Compound; Symmetry; Theory; Remark; Mixing energy relative to VIr and WIr in the Cmmm structure [meV atom⁻¹]
VW3Ir4; Imm2; HISS; doubtful: it includes the strain energy of another functional's geometry; 16.49